At the PET-MAD-S 1.6+D3(BJ) (machine-learned potential) level, BaLuLiTe3 (P21/m) shows a B_0 of 36 GPa.
At the HLE17 level, FeTaTe3 (P21/m) (spins ferromagnetic) shows an electronic density of states near the Fermi level (within about 0.2 eV) of 0.607 states/eV per atom, a spin polarisation in the vicinity of the Fermi level of -36.84 % and a maximum site-projected spin moment of 2.725 μB.
According to MACE-MPA-0 (machine-learned potential), AgHgInTe3 (Cm) has an atomic volume of 35.8 Å³/atom.
At the HSE06 level, In2TlCsICl3 (Pm) shows a calculated minimum vertical band gap of 2.986 eV.
At the r²SCAN+rVV10 level, the potassium manganese fluoride KMn2F7 (Cmmm) shows an electronic density of states near the Fermi level (within about 0.2 eV) of 0.070 states/eV per atom, a spin polarisation in the vicinity of the Fermi level of 100 % and a maximum site-projected spin moment of 3.446 μB.
At the EAM (force field) level, intermetallic FeCo3Au3 (Cm) (+1.5% uniaxial strain parallel to [100]) shows a strain energy of 0.367 meV/atom and a uniaxial normal stress (compression negative) of 0.613 GPa.
According to PBEsol, the barium palladium oxide BaPdO3 (P6_3/mmc) has an electron effective mass of 0.96 m_0.
According to AM05, Ba2UMgS6 (Fm-3m) has a hole effective mass (harmonic mean over directions) of 0.636 m_0.
According to r²SCAN+rVV10, PtPdSe2O6 (P-1) (-1% uniaxial strain parallel to [001]) has an atomic volume of 14.9 Å³/atom.
According to r²SCAN, the vanadium rhenium silicide V3Re4Si (Pmmm) (lattice fixed to that of V3Mn4Si) has a ⟨d_NN⟩ of 2.578 Å and a mean distance between the Re site and its first-shell neighbors of 2.653 Å.
According to r²SCAN+D3(BJ), C12H10Cl2ZnN2O4 (P-1) has an electron effective mass of 2.48 m_0.
At the TASK level, the magnesium cadmium chloride MgCdCl2 (C2/m) shows a calculated band gap of 0.91 eV.
At the BEEF-vdW level, Sr2PdGa3 (P63/mmc) shows an electronic density of states near the Fermi level (within about 0.4 eV) of 0.485 states/eV per atom and a total-energy difference E − E_P-6m2 of 43.30 meV/atom.
At the PBEsol level, the palladium silicide Pd3Si4 (C2/m) (biaxially strained by +1% in the (001) plane) shows an atomic volume of 15.6 Å³/atom.
At the r²SCAN level, Ag2HgSiS3Te (Cm) (+2% biaxial strain in the (010) plane) shows an atomic volume of 24.7 Å³/atom.
At the r²SCAN level, SnC6Si (Amm2) (remark: without LO-TO splitting) shows a highest optical phonon frequency at Γ of 1579 cm-1.
At the GW (G0W0@r²SCAN) level, the magnesium gallium aluminum oxide Mg2GaAl3O8 (R3m) (biaxially strained by -1.2% in the (10-10) plane) shows a calculated minimum vertical band gap of 6.800 eV.
At the PET-OMAD-S (machine-learned potential) level, intermetallic HfZr2Zn3 (I4/mmm) shows an atomic volume of 17.7 Å³/atom.
According to r²SCAN, the lanthanum cadmium oxide La3CdO4 (Pm-3m) has an E_form of -2.58 eV atom⁻¹.
At the PET-OMAD-S+D3(BJ) (machine-learned potential) level, C28H16S2 (P21/c) (at 3 GPa) (remark: without LO-TO splitting) shows a highest optical phonon frequency at Γ of 3174 cm-1.
At the PBEsol level, intermetallic Co2Ag2Ir3 (Cm) (+1.6% equibiaxial strain in (001), other strain components zero) shows a ⟨d_NN⟩ of 2.566 Å, a shortest Ir nearest-neighbour distance of 2.517 Å and a longest center-to-vertex distance in the Ir coordination polyhedron of 3.135 Å.
At the rSCAN level, SnCaSb2O8 (C2/m) (lattice fixed to that of SrSnSb2O8) shows a calculated band gap of 1.90 eV.
According to r²SCAN, CsRbK2Ca4Sb4 (I4mm) has a calculated minimum vertical band gap of 1.940 eV.
At the vdW-DF-cx level, intermetallic HfMn2Ga5 (I4/mmm) (in the ferromagnetic phase) shows an electronic density of states near the Fermi level (within about 0.4 eV) of 0.435 states/eV per atom, a spin polarisation in the vicinity of the Fermi level of -9.52 % and a maximum site-projected spin moment of 2.551 μB.
At the r²SCAN+rVV10 level, the titanium tantalum vanadium carbide Ti2TaV3C4 (P-3m1) (at a pressure of 12 GPa) shows an electronic density of states near the Fermi level (within about 0.2 eV) of 0.427 states/eV per atom, a spin polarisation in the vicinity of the Fermi level of 12.73 % and a maximum site-projected spin moment of 0.735 μB.
According to HISS, intermetallic SrCa3Cu4 (P3m1) has an atomic volume of 29.0 Å³/atom.
At the r²SCAN+SOC level, La2AsSe (C2/c) shows an electronic density of states near the Fermi level (within about 0.4 eV) of 0.416 states/eV per atom.
According to r²SCAN, intermetallic RhIn3 (Pnma) has an electronic density of states near the Fermi level (within about 0.4 eV) of 0.397 states/eV per atom and a total-energy difference E − E_P42/mnm of 25.11 meV/atom.
At the LDA level, intermetallic Mg2RuGa (P6_3/mmc) shows an electronic density of states near the Fermi level (within about 0.2 eV) of 0.515 states/eV per atom.
At the TM level, the tin cadmium sulfide SnCd3S4 (Pm) shows an atomic volume of 25.1 Å³/atom.
At the PET-MAD-S 1.6 (machine-learned potential) level, the scandium carbide Sc3C2 (R-3m) (at a pressure of 5 GPa) shows an atomic volume of 15.2 Å³/atom.
At the LDA level, LiH3N3C3Se3Cl (R3m) shows an E_form of -0.20 eV atom⁻¹.